DFT results

Crystal	Space group	Functional	Calculated Eg^dir [eV]	G_Hill [GPa]	VRH-averaged elastic modulus E [GPa]	Elastic stiffness constant C11 [GPa]	Elastic stiffness constant C12 [GPa]	Elastic stiffness constant C13 [GPa]
CaSn2S3	P-3m1	DFT-HSE06	0.893	34.06	85.77	100.3	32.30	43.61